- KNaTl2Br8 (space group I-4): r²SCAN+rVV10 mean Bader basin volume (K) 20.6 Å³, mean Bader basin volume (Na) 10.6 Å³, mean Bader basin volume (Tl) 22.2 Å³, mean Bader basin volume (Br) 39.2 Å³
- AgBiCuO4 (space group Imma, #74): r²SCAN+U mean Bader basin volume (Ag) 18.9 Å³, mean Bader basin volume (Bi) 13.4 Å³, mean Bader basin volume (Cu) 10.6 Å³, mean Bader basin volume (O) 13.2 Å³
- Mg2Pd8Bi (space group C2/m, #12): DFT (r2SCAN) mean Bader basin volume (Mg) 5.5 Å³, mean Bader basin volume (Pd) 18.3 Å³, mean Bader basin volume (Bi) 18.6 Å³
- Sn3Se3S (space group P2_1/m, #11): r²SCAN+rVV10 mean Bader basin volume (Sn) 22.0 Å³, mean Bader basin volume (Se) 30.5 Å³, mean Bader basin volume (S) 25.8 Å³
- columbite ferrous niobate: r²SCAN+U mean Bader basin volume (Fe) 9.3 Å³, mean Bader basin volume (Nb) 9.3 Å³, mean Bader basin volume (O) 12.7 Å³
- Ba2PtCu3Sb4 (space group P-4m2, #115): DFT (r2SCAN) mean Bader basin volume (Ba) 25.8 Å³, mean Bader basin volume (Pt) 25.0 Å³, mean Bader basin volume (Cu) 16.6 Å³, mean Bader basin volume (Sb) 28.0 Å³
- Sr12Fe8O27 (space group P-1): r²SCAN+U mean Bader basin volume (Sr) 15.9 Å³, mean Bader basin volume (Fe) 7.2 Å³, mean Bader basin volume (O) 13.1 Å³
- SrLaMnNbO6 (space group Pc, #7): r²SCAN+U mean Bader basin volume (Sr) 16.0 Å³, mean Bader basin volume (La) 18.1 Å³, mean Bader basin volume (Mn) 9.6 Å³, mean Bader basin volume (Nb) 8.8 Å³, mean Bader basin volume (O) 13.4 Å³